When the etch step *NH + HF(g) → F (on 1 Ga) + *NH-H (HF splitting its H-F bond) on GaN(10-10), with one F on each top Ga and one H on each top N (0.99 nm² cell) is calculated with r2SCAN+rVV10 (remark: charges from the smooth valence density), the Bader charge of the reacting Ga atom at the transition state is 1.77 e, the Bader charge of the reacting N atom at the transition state is -1.58 e, the Bader charge of the reacting F atom at the transition state is -0.74 e and the Bader charge of the reacting H atom at the transition state is 0.61 e.